Simulation summary

gaseous Ir(hfac)(cod)⁻, doublet, anion of: (1,5-cyclooctadiene)(hexafluoroacetylacetonato)iridium / ωB97X-D3(BJ) / Hirshfeld charge on Ir: 0.29 e / Hirshfeld charge on the hexafluoroacetylacetonato ligand: -0.97 e / Hirshfeld charge on the 1,5-cyclooctadiene ligand: -0.32 e / Ir Hirshfeld spin population: 0.00 / Hirshfeld spin population on the hexafluoroacetylacetonato ligand: 0.98 / Hirshfeld spin population on the 1,5-cyclooctadiene ligand: 0.01
HfO2-covered, indium-terminated InP(001), O atom (bonded to 3 Hf at 2.10 to 2.12 Å; 5.2 Å into the amorphous HfO2 from the interface) in a stack / HSE06 (remark: one small model of the interface) / ground-state O partial charge from intrinsic atomic orbitals: -0.79 e
α-Al2O3(0001)-supported Au_5 cluster (bare support), lowest flat-lying form / r2SCAN+rVV10 (remark: the flat form isn't level) / shortest Au-Au internuclear distance in the cluster: 2.56 Å / min. distance to a surface oxygen atom: 2.24 Å / sum of the Bader charges of the cluster atoms: -0.40 e / Hirshfeld-partitioned net spin moment on the supported cluster: 0.7 Bohr magnetons / E_adh, frozen free-cluster reference (positive = bound): 4.21 eV
amorphous HfO2 with 6.7 F per nm², reaction Hf* + 4 F* + CO(g) → Hf vacancy + HfF4(CO)(g) at a top Hf atom (originally bonded to 5 F and 1 O), 1.19 nm² cell / r2SCAN+rVV10 (remark: not checked against measurements; one patch of a glass that a learned potential made; the surface is metastable, as it has a lower form) / total reaction energy per atom removed: 3.95 eV
dissociative electron attachment to gas-phase SiF2(NH2) yielding SiF(NH2)⁻ + F / r2SCAN-D4//ωB97X-D3(BJ) (remark: not checked against measurements) / 0 K thermochemical threshold energy: 4.93 eV
self-trapped holes (a peroxide at charge +2) in amorphous In2O3, mean over sites at the top of the valence band, Fermi level at the conduction band minimum, against the perfect film / DD-PBE0 (remark: a learned potential made the glass; not checked against measurements, and a related check on crystals missed) / E_f (q = +2): 2.60 eV
gas-phase dissociative ionization e⁻ + Ru(EtCp)(CO)2 → Ru(CO)2⁺ + EtCp + 2 e⁻ / r2SCAN-D4//ωB97X-D3(BJ) (remark: not checked against measurements) / 0 K thermochemical threshold energy: 11.62 eV
Mg substituting for Hf in an orthorhombic Hf0.5Zr0.5O2 capacitor with TiN(111) electrodes and 5.6 additional O atoms per nm², 3.0 Å from the electrode's outer plane at interface 1, at a site bonded to 7 O, 6.3×10¹³ per cm² / LAK (remark: one site in one model; the oxide holds a little charge at the Fermi level; only its sign was checked against measurements) / change in electron barrier height, ΔΦ_B,n (positive = higher EWF): 0.25 eV
alpha-gallium oxide in R-3c, rhombohedral, substitutional Al impurity at the Ga site (Al(Ga)), neutral / r²SCAN / Al displacement from the ideal lattice site: 0.06 Å
CH2CHCHC adspecies on the Si termination of CoSi2(111) / RPBE//rev-vdW-DF2 (remark: the same calculation in rev-vdW-DF2 missed its lab check) / formation energy referenced to gas-phase CH4 and H2: 5.96 eV
Si0.5Ge0.5(100)-(2×1) slab whose dimer atoms each carry one H, reacted NF3 (split into F2N (on Ge) and F (on Si)), coverage 0.82 per nm² / r2SCAN on r2SCAN+rVV10 geometries (remark: one random arrangement of the alloy; other products may be lower) / change in vacuum level on adsorption (after minus before): 0.60 eV
rutile tantalum dioxide in P42/mnm, tetragonal, r2SCAN structure / LAK (remark: the lattice has imaginary phonons at 295 K in one or more functionals) / ballistic-limit conductance per cross-sectional area, current crossing the (001) plane: 0.869 ×10¹⁵ S/m² / ballistic-limit conductance per cross-sectional area, current crossing the (100) plane: 0.353 ×10¹⁵ S/m² / ballistic-limit conductance per cross-sectional area, current crossing the (110) plane: 0.353 ×10¹⁵ S/m² / ballistic-limit conductance per cross-sectional area, current crossing the (101) plane: 0.798 ×10¹⁵ S/m² / ballistic-limit conductance per cross-sectional area, current crossing the (111) plane: 0.749 ×10¹⁵ S/m²
TiN (100), bare, reaction aniline → NHPh* + H* (by N-H scission, with the H going to the surface's N), 1.16 nm² cell / rev-vdW-DF2//r2SCAN+rVV10 (remark: r2SCAN+rVV10 missed its lab check on barriers) / E_a from the adsorbed state: 0.89 eV / apparent barrier (transition state vs. separated reactants): -0.28 eV
a-InGaZnO4 at a low density of 5.24 g/cm³, O atom (neighbours Ga at 1.82 Å (which has 5 O), Ga at 1.92 Å (4 O), Zn at 1.97 Å (4 O); 2.48 Å from the defect) at interstitial H (charge -1; as H on metal; nearest metals Ga at 1.6 Å, In at 2.0 Å, Ga at 2.9 Å, Ga at 3.1 Å and Ga at 3.1 Å) / LAK on r2SCAN geometries (remark: such values missed their lab check; a learned potential made the glass; usually not the lowest form at this charge; the sign means little, as η is near 1) / ¹⁷O QCC (C_Q): 4.97 MHz / η (EFG): 0.96
cubic rocksalt (B1) AlN with 33.3% ytterbium substitution on the cation sublattice, stress-free, one quasi-random Al32Yb16N48 cell / LDA (remark: the same calculation in r2SCAN+rVV10 missed its lab check) / relative energy with respect to the wurtzite phase: 177.9 meV per formula unit
SiFI* → SiF* + I* step on the Si-terminated PtSi(011) slab (axes b < a < c) / harmonic transition-state theory on optB88-vdW//rev-vdW-DF2 (remark: the same calculation in rev-vdW-DF2 missed its lab check on barriers) / log10 of the forward rate constant in s⁻¹ at 200 °C: 11.4 / log10 of the forward rate constant in s⁻¹ at 300 °C: 11.6 / log10 of the forward rate constant in s⁻¹ at 400 °C: 11.8 / log10 of the reverse rate coefficient in s⁻¹ per surface site at 300 °C, for unit coverages of the reacting species: 8.1